According to HSE06 on r²SCAN geometries, a Ga atom (bonded to 4 O; 3.58 Å from the defect) at interstitial H (charge -1; as a hydroxyl; nearest metals Zn at 2.7 Å, In at 2.7 Å, Ga at 3.0 Å, Ga at 3.1 Å and In at 3.2 Å) in amorphous InGaZnO4 of low density (5.24 g/cm³) (remark: such values missed their lab check; a learned potential made the glass; metals trap two of the electrons, and in HSE06 such forms are almost never as stable as charge +1; includes a lasting rearrangement of the glass; the sign means little, as η is near 1) has a ⁷¹Ga quadrupolar coupling constant C_Q of -18.7 MHz.